{"compound": "cubic ordered Mg0.75Zn0.25Te (210) surface", "space_group": "No. 215", "system": "top layer a half layer of MgZn, then Te, from the bulk band edges", "method": "r2SCAN+rVV10", "electron affinity [eV]": 3.7}
{"compound": "tetragonal In2TeS2 (001) surface", "space_group": "No. 109", "system": "top layer a half layer of In, then 2 S, from the bulk band edges", "method": "r2SCAN+rVV10", "electron affinity [eV]": 4.1}
{"compound": "Cs3MgH5", "space_group": "I4/mcm", "system": "(100) surface, ending in Cs over 2 H, from the bulk band edges", "method": "r2SCAN meta-GGA", "electron affinity [eV]": 0.2}
{"compound": "SrPO3F", "space_group": "P21/c", "system": "(001) surface, ending in O over OF, from the bulk band edges", "method": "HSE06 hybrid DFT", "electron affinity [eV]": 1.0}
{"compound": "ZnO", "space_group": "P63mc", "system": "(21-30) surface, ending in ZnO (out of Zn3O3) over Zn2O2 (out of Zn3O3) and Zn2O2, from the bulk band edges", "experimental value": "ZnO (wurtzite, P63mc): electron affinity = 4.35 eV", "method": "HSE06 hybrid DFT", "electron affinity [eV]": 4.5}
{"compound": "orthorhombic Rb3AuPb4 (100) surface", "space_group": "No. 59", "system": "top layer Pb, then Rb3AuPb2, from the bulk band edges", "method": "HSE06 hybrid DFT", "electron affinity [eV]": 2.7}
{"compound": "rhombohedral NaAsF6", "space_group": "R-3", "system": "(10-14) surface, ending in F over F, from the bulk band edges", "method": "r2SCAN meta-GGA", "electron affinity [eV]": 3.8}
{"compound": "monoclinic LaMoO4F (110) surface", "space_group": "No. 12", "system": "top layer F, then O, from the bulk band edges", "method": "r2SCAN meta-GGA", "electron affinity [eV]": 4.5}
{"compound": "hexagonal KCoP3O9 (11-20) surface", "space_group": "No. 188", "system": "top layer 2 O (out of 5 O), then a half layer of P2O4, O, P, 3 O (out of 5 O) and P, from the bulk band edges", "method": "r2SCAN+U", "electron affinity [eV]": 2.4}
{"compound": "perovskite CaHfS3 (010) surface", "system": "top layer S, then Hf, from the bulk band edges", "method": "r2SCAN meta-GGA", "electron affinity [eV]": 4.7}
{"compound": "monoclinic LaAs2 (102) surface", "space_group": "No. 14", "system": "top layer LaAs2, then LaAs2, from the bulk band edges", "method": "r2SCAN+rVV10", "electron affinity [eV]": 3.3}
{"compound": "gamma-MnO2 (001) surface", "space_group": "No. 12", "system": "top layer O, then Mn, from the bulk band edges", "experimental value": "MnO2 (β, P42/mnm): electron affinity = 5.29 eV (pyrolytic, high vacuum after heat treatment)", "method": "HSE06 hybrid DFT", "electron affinity [eV]": 6.4}
{"compound": "tetragonal FeTiTaO6 (110) surface", "space_group": "No. 102", "system": "top layer 3 O, then Fe2Ti2Ta2O6, from the bulk band edges", "method": "HSE06 hybrid DFT", "electron affinity [eV]": 5.0}
{"compound": "Na3NbS4", "space_group": "Fdd2", "system": "(010) surface, ending in S over NaS3, from the bulk band edges", "method": "HSE06 hybrid DFT", "electron affinity [eV]": 3.7}
{"compound": "tetragonal FeGa3 (100) surface", "space_group": "No. 136", "system": "top layer FeGa2, then FeGa2, from the bulk band edges", "method": "HSE06 hybrid DFT", "electron affinity [eV]": 3.9}
{"compound": "orthorhombic Ba2Ge (001) surface", "space_group": "No. 62", "system": "top layer Ba, then Ge, from the bulk band edges", "method": "r2SCAN meta-GGA", "electron affinity [eV]": 1.8}
{"compound": "trigonal Bi2Mg4O9 (01-11) surface", "space_group": "No. 165", "system": "top layer O, then Mg and O, from the bulk band edges", "method": "r2SCAN meta-GGA", "electron affinity [eV]": 4.7}
{"compound": "tetragonal CuGa3P2Se2 (114) surface", "space_group": "No. 115", "system": "top layer CuGa3P2Se2, then CuGa3P2Se2, from the bulk band edges", "method": "HSE06 hybrid DFT", "electron affinity [eV]": 3.8}
{"compound": "gamma-Bi2Sn2O7 (100) surface", "system": "top layer a half layer of Bi2Sn2, then O, from the bulk band edges", "method": "r2SCAN meta-GGA", "electron affinity [eV]": 2.4}
{"compound": "monoclinic BaUTiO6 (100) surface", "space_group": "No. 14", "system": "top layer Ba, then O, from the bulk band edges", "method": "r2SCAN meta-GGA", "electron affinity [eV]": 3.3}
{"compound": "CaNb2O3(PO4)2", "space_group": "C2/c", "system": "(100) surface, ending in half a plane of CaO over O, from the bulk band edges", "method": "HSE06 hybrid DFT", "electron affinity [eV]": 3.2}
{"compound": "monoclinic K2RuCl6 (11-1) surface", "space_group": "No. 12", "system": "top layer KCl2, then Cl, from the bulk band edges", "method": "r2SCAN+rVV10", "electron affinity [eV]": 5.5}
{"compound": "orthorhombic AgHg2BS4 (010) surface", "space_group": "No. 31", "system": "top layer S, then Ag, from the bulk band edges", "method": "HSE06 hybrid DFT", "electron affinity [eV]": 5.0}
{"compound": "orthorhombic Cd2ZnO3 (010) surface", "space_group": "No. 44", "system": "top layer Cd, then O, from the bulk band edges", "method": "r2SCAN meta-GGA", "electron affinity [eV]": 5.5}
{"compound": "tetragonal CuCd2GaSe4 (001) surface", "space_group": "No. 121", "system": "top layer a half layer of Cd, then 2 Se, from the bulk band edges", "method": "HSE06 hybrid DFT", "electron affinity [eV]": 4.0}
{"compound": "sulvanite-type Cu3TaTe4 (100) surface", "system": "top layer a half layer of Cu, then 2 Te, from the bulk band edges", "method": "r2SCAN+rVV10", "electron affinity [eV]": 3.3}
{"compound": "fluorite PuO2 (110) surface", "system": "top layer PuO2, then PuO2, from the bulk band edges", "method": "r2SCAN meta-GGA", "electron affinity [eV]": 3.2}
{"compound": "double perovskite Y2NiMnO6 (10-1) surface", "system": "top layer O, then O and O, from the bulk band edges", "method": "HSE06 hybrid DFT", "electron affinity [eV]": 3.5}
{"compound": "tetragonal Ca3MgTe4 (111) surface", "space_group": "No. 123", "system": "top layer CaTe, then CaTe and MgTe, from the bulk band edges", "method": "r2SCAN+rVV10", "electron affinity [eV]": 2.9}
{"compound": "La3Gd5O12", "space_group": "I212121", "system": "(101) surface, ending in O over GdO, La2O2, GdO, O and GdO, from the bulk band edges", "method": "r2SCAN meta-GGA", "electron affinity [eV]": 0.5}
{"compound": "orthorhombic MgZn2S3 (132) surface", "space_group": "No. 44", "system": "top layer MgZn2S3, then MgZn2S3, from the bulk band edges", "method": "HSE06 hybrid DFT", "electron affinity [eV]": 3.2}
{"compound": "tetragonal CuMg2InS4 (101) surface", "space_group": "No. 121", "system": "top layer a half layer of Cu, then S, from the bulk band edges", "method": "HSE06 hybrid DFT", "electron affinity [eV]": 3.9}